{"compound": "Mg₃PtGa₃Ge₂", "space_group": "P-62m", "system": "(10-10)-oriented surface, 17.5 Å thick film", "method": "DFT-r2SCAN", "average DOS within approximately ±0.2 eV of the Fermi level [states/eV per atom]": 0.235}
{"compound": "Sc2Ga3AlN6", "space_group": "Cmmm", "method": "DFT-HSE06", "lattice constant a [Å]": 4.331, "lattice constant b [Å]": 12.80, "unit-cell edge length c [Å]": 4.319, "crystal density [g/cm3]": 5.688, "⟨dNN⟩ [Å]": 2.089, "minimum nearest-neighbour distance [Å]": 2.071}
{"compound": "Ti2Ni3Si4", "space_group": "P-3m1", "method": "HSE12s", "average DOS within approximately ±0.2 eV of the Fermi level [states/eV per atom]": 0.354}
{"compound": "Cd₃Zn₃S₄Se₂", "space_group": "C2", "system": "(100)-oriented surface, 18.1 Å thick film", "method": "HSE12", "remark": "doubtful: it includes the strain energy of another functional's geometry", "E_surf [J/m2]": 0.36}
{"compound": "La₂Pd₄Ga₃Al", "space_group": "C222", "system": "Ni_{Pd} (site 1 of 3), substituted fraction x = 1/12", "method": "DFT-r2SCAN", "ΔE_sub [eV]": 0.81}
{"compound": "Ti3Ta2Ru4Co", "space_group": "P4mm", "system": "neutral Ti-on-Ta antisite (site 1 of 2), 40-atom cell, from the pure elements", "method": "DFT-PBEsol", "formation energy E_f [eV]": -0.92}
{"compound": "HgGaSbTe", "space_group": "R3m", "system": "(11-20) surface, 6.6 Å film", "method": "DFT (LDA)", "EA [eV]": 4.80}
{"compound": "Sc3Zn7Ga2", "space_group": "C2/m", "system": "(100) surface, 8.5 Å film", "method": "DFT-HSE06", "remark": "doubtful: it includes the strain energy of another functional's geometry", "E_surf [J/m2]": 1.07}